Calculations on BePbPSb in Cc (on the lattice of BeSnPSb) with r2SCAN meta-GGA yield an elastic Debye temperature of 273.5 K.
With HSE06 hybrid DFT, we obtain for Cu8AgAu in P2/m, no. 10 an elastic Debye temperature of 268.6 K.
Calculations on TiCuGa2 in Cmcm, no. 63 with DFT (PBEsol) yield an elastic Debye temperature of 367.1 K.
With SevenNet-0 (machine-learned potential), we obtain for BaY2Se3 in P-3m1, no. 164 (P-3m1 order) an elastic Debye temperature of 208.7 K.